Al₄Pt₃TiY₂ (P-4m2) by r2SCAN+SOC → density of states within about 0.4 eV of the Fermi energy 0.629 states/eV per atom
In₄CuPd₂ (R-3m), neutral copper-on-palladium antisite (Cu_Pd), 28-atom host supercell by r2SCAN meta-GGA → density of states within about 0.4 eV of the Fermi energy 0.407 states/eV per atom
BaSrMg4 (F-43m), neutral Sr vacancy, 24-atom cell by r2SCAN+SOC → density of states within about 0.4 eV of the Fermi energy 0.808 states/eV per atom
Ti3Mo13 (Amm2), neutral Mo-on-Ti antisite (next to 11 Mo and 3 Ti), 32-atom cell by GGA-PBEsol → density of states within about 0.4 eV of the Fermi energy 0.587 states/eV per atom
Y₈BTe₄S₃ (R-3m) by DFT-LDA → density of states within about 0.4 eV of the Fermi energy 0.336 states/eV per atom
YbRh2Si2 (I4/mmm), neutral Si vacancy, 25-atom cell by MS2 (remark: doubtful) → density of states within about 0.4 eV of the Fermi energy 0.415 states/eV per atom
Ti2W4CN5 (P3m1), Cl substituting for C, 1 in 4 by GGA-PBEsol → density of states within about 0.4 eV of the Fermi energy 0.367 states/eV per atom
Ru2CuZn9 (P4/mmm), neutral Zn-on-Cu antisite, 48-atom cell by r2SCAN meta-GGA → density of states within about 0.4 eV of the Fermi energy 0.385 states/eV per atom
Ir₂MnTa (P4/mmm), gold at the iridium position (Au_Ir), 1 of 16 replaced by r2SCAN+rVV10 → density of states within about 0.4 eV of the Fermi energy 0.563 states/eV per atom, spin polarization near the Fermi level -29.55 %, net spin magnetic moment per cell 27.95 μB, maximum spin magnetic moment on a single atom 3.686 μB
AgSn2TeSe3 (R-3m), neutral Te-on-Sn antisite (next to 6 Se), 28-atom cell by r2SCAN meta-GGA → density of states within about 0.4 eV of the Fermi energy 0.388 states/eV per atom
Al₇Ag₂Mg₃ (R-3m), neutral aluminum-on-silver antisite (Al_Ag), 48-atom host supercell by PBEsol+D3(BJ) → density of states within about 0.4 eV of the Fermi energy 0.352 states/eV per atom
Ru₂Cl₅I (Amm2) by r2SCAN+D3(BJ) → density of states within about 0.4 eV of the Fermi energy 0.680 states/eV per atom
CoAl3 (P42/mnm), neutral Co vacancy, 32-atom cell by DFT-LDA → density of states within about 0.4 eV of the Fermi energy 0.305 states/eV per atom
WNb₂HfN₂ (P4mm) by r2SCAN meta-GGA → density of states within about 0.4 eV of the Fermi energy 0.633 states/eV per atom
BiMo₆Se₈ (R-3) by HSE06 hybrid DFT → density of states within about 0.4 eV of the Fermi energy 0.302 states/eV per atom
AlCu₃Ca₂Ge₄ (P-4m2), neutral germanium-on-copper antisite (Ge_Cu) (8-fold site), 30-atom host supercell by r2SCAN+D3(BJ)+SOC → density of states within about 0.4 eV of the Fermi energy 0.221 states/eV per atom
Sn5Ge7 (P3), As substituting for Ge (next to 1 Ge and 3 Sn), 1 in 21 by GGA-PBEsol → density of states within about 0.4 eV of the Fermi energy 0.204 states/eV per atom
PtAg3 (P-6m2), Ni substituting for Pt, 1 in 9 by r2SCAN meta-GGA → density of states within about 0.4 eV of the Fermi energy 0.352 states/eV per atom
Al₅Ag₂Sr (Immm), gold at the silver position (Au_Ag), 1 of 8 replaced by r2SCAN+SOC → density of states within about 0.4 eV of the Fermi energy 0.274 states/eV per atom
GaIn₉Mg₂ (P4/mmm), zinc at the magnesium position (Zn_Mg), 1 of 4 replaced by r2SCAN+rVV10 → density of states within about 0.4 eV of the Fermi energy 0.379 states/eV per atom
hcp Ti, substitutional cobalt dopant (Co_Ti), 1 of 36 replaced by r2SCAN meta-GGA → density of states within about 0.4 eV of the Fermi energy 1.196 states/eV per atom
WTa₂CN₂ (P3m1) by WC → density of states within about 0.4 eV of the Fermi energy 0.135 states/eV per atom
Y₆GeP₂Se₃ (P-1), neutral selenium vacancy defect (Vac_Se) (site 2 of 2), 36-atom host supercell by GGA-PBEsol (remark: doubtful: it relaxed to a cell whose proportions differ from the given one's by over 8%) → density of states within about 0.4 eV of the Fermi energy 0.314 states/eV per atom
MnFeZnAl (Pmmm) by GGA-PBEsol → density of states within about 0.4 eV of the Fermi energy 0.642 states/eV per atom, spin polarization near the Fermi level -38.69 %, G_Hill 63.11 GPa, modulus of elasticity (Hill average) 165.7 GPa, maximum spin magnetic moment on a single atom 2.576 μB, energy of mixing ΔE_mix (reference states: Fe₂ZnAl and Mn₂ZnAl, both in space group P4/mmm) -11.15 meV atom⁻¹
B2 AlCo, manganese at the aluminum position (Mn_Al), 6.25% Mn-doped by GGA-PBEsol → density of states within about 0.4 eV of the Fermi energy 0.501 states/eV per atom, spin polarization near the Fermi level 18.14 %, net spin magnetic moment per cell 4.891 μB, maximum spin magnetic moment on a single atom 3.029 μB
Ta3Pd7Au2 (I4/mmm), W substituting for Ta (next to 12 Pd), 1 in 6 by N12 → density of states within about 0.4 eV of the Fermi energy 0.575 states/eV per atom
InNiCoZr (F-43m) by r2SCAN meta-GGA → density of states within about 0.4 eV of the Fermi energy 0.287 states/eV per atom, spin polarization near the Fermi level 39.33 %, maximum spin magnetic moment on a single atom 1.598 μB
Ga₂Rh₁₈La₃Si₁₀ (C2), middle dopant pair by HSE06 hybrid DFT → density of states within about 0.4 eV of the Fermi energy 0.276 states/eV per atom
IrRu₉ (P-6m2), gold at the ruthenium position (Au_Ru) (site 3 of 5), 2.78% Au-doped by HSE06 hybrid DFT (remark: doubtful: the average over energy may be far from the value at the Fermi level itself, and can even change the other way) → density of states within about 0.4 eV of the Fermi energy 0.663 states/eV per atom
W₃Ti (R-3m), rhenium at the tungsten position (Re_W), 1 of 24 replaced by HSE06 hybrid DFT → density of states within about 0.4 eV of the Fermi energy 0.607 states/eV per atom
Zn₃LaSi (I4mm), neutral zinc-on-silicon antisite (Zn_Si), 25-atom host supercell by GGA-PBEsol → density of states within about 0.4 eV of the Fermi energy 0.367 states/eV per atom
Zn₂AgY₃ (P4/mmm) by r2SCAN+rVV10 → density of states within about 0.4 eV of the Fermi energy 0.722 states/eV per atom